First-principles data

formula  case  method  remark  Bader charge on the reacting Si atom in the transition state [e]  Bader charge on the reacting H atom in the transition state [e]
methylated amorphous SiO2 (a model of SiOCH), with 2.8 Si-CH3 and 1.4 OH per nm²  reaction C5H9O2* + H* → tBuCOOH at a full inhibitor layer of pivalic acid (bound by tBuCOOH + OH* → C5H9O2* + H2O; 0.7 per nm²), 1.45 nm² cell  r2SCAN+rVV10  one patch of a glass that a learned potential made; the saddle may be that of another motion; the slab may have a lower form  3.33  0.60